crystal & space group & functional & elastic tensor component C$_{44}$ [GPa] & ν$_H$ & longitudinal sound velocity v$_l$ (polycrystalline) [km s⁻¹] & transverse elastic wave velocity in the polycrystal [km s⁻¹] & θ$_D$ from elastic constants [K] \\
\hline
Ru3Ir2Co5 & P3m1 & PET-OMat-S (machine-learned potential) & 103.9 & 0.277 & 5.631 & 3.128 & 444.3 \\